Calculated properties

DFT (r2SCAN) run on Mo solute atom at the [001] symmetric tilt Σ5 (310) grain boundary in face-centred cubic Rh, substitutional at a Rh site 1.8 Å from the GB plane, one solute per 0.91 nm² (remark: this method missed its lab check) finished: ΔE_seg (bulk Rh substitutional reference, negative = exothermic segregation) = 0.06 eV